the gas-phase reaction Ti(MeCp)(NMe2)3 → Ti(MeCp)H(NMe2)2 + MeN=CH2 by r2SCAN-D4//PBE0-D3(BJ) (remark: not checked against measurements) → ΔrH(298 K) 178.2 kJ mol⁻¹
aqueous oxidation of the Si-Si bond of SiH-Si across the dimer of a nine-atom cage cut from Si(100) and capped with H (a cluster model of silicon) by H2O2, 3 further explicit waters, etchant at 1 mol/L, an alternative to the lowest path found, one-step oxidation by ωB97M-V/SMD//B3LYP-D4 (remark: this method missed its lab check) → effective activation Gibbs energy at 25 °C (maximum rise above the lowest preceding minimum, reactants included) 133.8 kJ mol⁻¹
Si(100)-(2×1):F with one F on each dimer atom, etch step (*O)2(*SiF)SiF + F(g) → (*O)(*SiF)SiF2 + *O• (F• breaking the Si-O back bond, from the Si side; O inserted in two of its back bonds), 1.18 nm² cell by RPBE//r2SCAN+rVV10 (remark: not checked against measurements; other bonds change too) → product energy with respect to the separated reactants -4.16 eV
electron-induced dipolar dissociation of gaseous CHFCl2 into H⁻ and CFCl2⁺ by PBE0-D3(BJ)//ωB97X-D3(BJ) (remark: not checked against measurements) → thermochemical threshold at 0 K 11.57 eV
rearranged form of amorphous SiO2 with F, after adsorbing 2.8 HF per nm², reaction HF(g) → HF(surface, split or whole), 1.45 nm² cell by HSE06//r2SCAN+rVV10 (remark: not checked against measurements; a rebuilt layer, which a real surface needn't reach; one patch of a glass that a learned potential made) → mean ΔE_rxn from zero up to this coverage -0.62 eV, mean ΔE_rxn from 1.4 nm⁻² up to this coverage -0.45 eV
gaseous Si(OtBu)⁻, triplet, anion of: (tert-butoxo)silicon by ωB97X-D3(BJ) → Hirshfeld charge on Si -0.57 e, q_Hirshfeld(OtBu) -0.43 e, Hirshfeld spin on Si 1.72, spin population on t-BuO (Hirshfeld) 0.29
P in place of one Mo atom in the top plane of the Mo(110) surface by RPBE on rescaled rev-vdW-DF2 geometries (remark: the same calculation in rev-vdW-DF2 missed its lab check on pure metals) → reaction energy of P-for-Mo substitution by PH3 gas, with 3/2 H2(g) and solid Mo as by-products -1.53 eV, segregation energy relative to the equivalent site 4.4 Å below the surface (negative if this site is favored) -1.82 eV
4H-SiC in P63mc, Be on C's site, 4H polytype, quasi-cubic (k) C site, charge +4, Be relaxed off the site, like an interstitial beside a vacancy by PBEsol (remark: from a small supercell, whose images affect the defect strongly) → d(Be–C) for the 3 closest C neighboring Be or its starting site 1.82 angstrom, Be–C stretching force constant for the 3 nearest C atoms among the neighbors of Be and of its initial site 5.0 eV/Å², d(Be–Si) for the 3 closest Si neighboring Be or its starting site 2.31 angstrom, Be–Si stretching force constant for the 3 nearest Si atoms among the neighbors of Be and of its initial site 4.8 eV/Å², interatomic distance between Be and the 4th through 5th closest of the silicon atoms adjacent to it or to its unrelaxed position 2.33 angstrom, Be–Si stretching force constant for the 4th to 5th nearest Si among the neighbors of Be and of its initial site 3.7 eV/Å²